DFT results

Within PET-OMAD-S+D3(BJ) (machine-learned potential), ZrSnS4 (space group Pmc21, #26) is found to have a G_Hill of 25.17 GPa, an aggregate Young's modulus Y (VRH) of 63.34 GPa and a Hill-averaged Poisson ratio of 0.258.
A (1 0 1) slab of Rh4PdGa5 (space group P4/mmm, #123) (11.6 Å thin film) was studied in mBEEF, where its average DOS within approximately ±0.2 eV of the Fermi level equals 0.449 states/eV per atom.
Within HSE06, Pb2SnS2Se (space group P-3m1) is found to have a calculated direct gap Eg,dir of 0.408 eV.
Substitutional Au on the Mg site (Au_Mg) in chalcopyrite MgGeAs2 (1 of 8 replaced) was studied in BLYP+D3 (remark: doubtful: it includes the strain energy of another functional's geometry), where its energy of substitution equals 2.34 eV.
Substitutional Br on the S site (Br_S) (site 3 of 4) in Ag2SbAlS4 (space group P1, #1) (1 of 16 replaced) was studied in PBEsol, where its unit cell dimension a equals 5.230 angstrom, its lattice parameter b equals 5.928 angstrom, its c-axis length equals 6.672 angstrom, its mean dopant-site bond length (CN = 4) equals 2.817 angstrom and its lattice volume change on a per-atom basis equals 0.675 %.
BaIr (space group R-3m, #166) was studied in SOGGA11, where its average DOS within approximately ±0.4 eV of the Fermi level equals 1.199 states/eV per atom and its maximum local spin moment equals 0.000 Bohr magnetons.
Co2AgCu (space group R3m, #160) was studied in PET-OMat-S (machine-learned potential), where its G_Hill equals 52.84 GPa, its aggregate Young's modulus Y (VRH) equals 141.0 GPa, its elastic stiffness c11 equals 250.3 GPa, its elastic stiffness c12 equals 114.5 GPa, its elastic stiffness c13 equals 80.16 GPa and its elastic stiffness c33 equals 228.8 GPa.
Ge substituting for Ga in InGaAl2O6 (space group R3m) (1 in 4) was studied in PBEsol+D3 (remark: doubtful: it includes the strain energy of another functional's geometry), where its energy of substitution equals 2.26 eV.
A (1 0 0) slab of ordered AlP0.6As0.4 (space group C2, #5) (17.6 Å thin film) was studied in LDA, where its IP equals 5.31 eV.
A (0 1 0) slab of Sc6NiGa5 (space group Cmmm, #65) (20.8 Å thin film) was studied in r2SCAN, where its average DOS within approximately ±0.2 eV of the Fermi level equals 0.625 states/eV per atom.
A (0 0 1) slab of Au3Ag4Sn2 (space group C2/m, #12) (16.7 Å thin film) was studied in r2SCAN+SOC (remark: doubtful), where its average DOS within approximately ±0.2 eV of the Fermi level equals 0.302 states/eV per atom.
Within LDA, TbPo (space group Fm-3m, #225) is found to have a magnetic moment per atom of 3.27 μB per atom.
Substitutional Zn on the W site (Zn_W) in delta-WN (1 of 18 replaced) was studied in r2SCAN+SOC (remark: doubtful: it includes the strain energy of another functional's geometry), where its energy of substitution equals -1.09 eV.
Within PBEsol, a (1 1 0) slab of Ca3FeN3 (space group Cmcm, #63) (12.8 Å thin film) is found to have an average DOS within approximately ±0.2 eV of the Fermi level of 0.412 states/eV per atom, a spin polarization ratio near the Fermi energy of -6.29 % and a maximum local spin moment of 1.673 Bohr magnetons.
Within HISS, a (0 1 0) slab of Cd5S3SeTe (space group Imm2, #44) (6.4 Å thin film) is found to have a calculated energy band gap of 2.22 eV.
Within r2SCAN+SOC, substitutional Ge on the Ga site (Ge_Ga) (5-fold site) in LaZnGa3 (space group I4mm, #107) (1 of 15 replaced) is found to have an energy of substitution of 0.37 eV.
Within r2SCAN, a neutral B-site vacancy (V_B) in YPdBC (space group P4/nmm, #129) (relative to the pure elements, supercell of 32 atoms) is found to have a formation energy of 2.52 eV.
A neutral Hg-site vacancy (V_Hg) (site 3 of 3) in Cd2Hg3S3Se2 (space group Imm2, #44) (relative to the pure elements, supercell of 30 atoms) was studied in HSE06 (remark: doubtful: it includes the strain energy of another functional's geometry), where its formation energy equals 3.52 eV.
Al4SeS5 (space group Cm) was studied in PET-OMat-S+D3(BJ) (machine-learned potential), where its ΔEf equals -1.10 eV atom⁻¹.
Within r2SCAN, substitutional I on the Se site (I_Se) (7-fold site) in Rb2SrSn2Se4 (space group C2/m, #12) (1 of 12 replaced) is found to have a total spin moment per cell of 1 Bohr magnetons and a maximum local spin moment of 0.273 Bohr magnetons.
Within HSE06, Ag substituting for Li in LiIrSn4 (space group Fmmm) (1 in 4) is found to have an average DOS within approximately ±0.4 eV of the Fermi level of 0.189 states/eV per atom.
CaRuO4 (space group I41/amd, #141) was studied in SOGGA, where its maximum local spin moment equals 0.976 Bohr magnetons.
Within LDA, a neutral Na-site vacancy (V_Na) (site 1 of 2) in Na2LiTlCl6 (space group R3, #146) (relative to the pure elements, supercell of 40 atoms) (remark: doubtful: it includes the strain energy of another functional's geometry) is found to have a formation energy of 5.34 eV.
YbCr2Si2 (space group I4/mmm, #139) was studied in r2SCAN (remark: 4f moments left out), where its magnetic moment per atom equals 0.11 μB per atom.
Within HSE06, substitutional Ga on the Hg site (Ga_Hg) (5-fold site) in HgTeO3 (space group P-1, #2) (1 of 8 replaced) is found to have a calculated largest gap near EF of 1.734 eV, a calculated occupied-unoccupied gap of 0.869 eV, a total spin moment per cell of 1 Bohr magnetons and a maximum local spin moment of 0.160 Bohr magnetons.
LaZr7Si4 (space group Immm, #71) (pair in the close arrangement) was studied in mBEEF (remark: doubtful: it includes the strain energy of another functional's geometry), where its pairwise interaction energy ΔE_int (positive = repulsive) equals -0.180 eV.
The (110) surface of Nb2VMo (space group F-43m) (6.7 Å film) was studied in PBEsol, where its average DOS within approximately ±0.2 eV of the Fermi level equals 1.193 states/eV per atom.
A neutral Ga-site vacancy (V_Ga) (site 3 of 5) in InGa5P4As2 (space group Pm, #6) (relative to the pure elements, supercell of 24 atoms) was studied in vdW-DF-C09 (remark: doubtful: it includes the strain energy of another functional's geometry), where its formation energy equals 2.51 eV.
Within vdW-DF2, the (100) surface of MgPtIn4 (space group I4/mcm) (10.3 Å film) is found to have a work function of 4.26 eV.
A neutral Ti vacancy (site 2 of 3) in Ti5O (space group C2/c) (36-atom cell) was studied in r2SCAN, where its average DOS within approximately ±0.4 eV of the Fermi level equals 0.812 states/eV per atom.
A neutral P-site vacancy (V_P) (site 1 of 3) in Y6P5As (space group C2/m, #12) (cell size N_atoms = 36) was studied in SCAN+rVV10, where its average DOS within approximately ±0.4 eV of the Fermi level equals 0.177 states/eV per atom.
Fr2Na3Br5 (space group C2/m, #12) was studied in PBEsol, where its G_Hill equals 7.29 GPa, its aggregate Young's modulus Y (VRH) equals 18.99 GPa, its Hill-averaged Poisson ratio equals 0.302, its longitudinal wave velocity of the polycrystalline aggregate equals 2.437 km s⁻¹ and its vt (polycrystal) equals 1.298 km s⁻¹.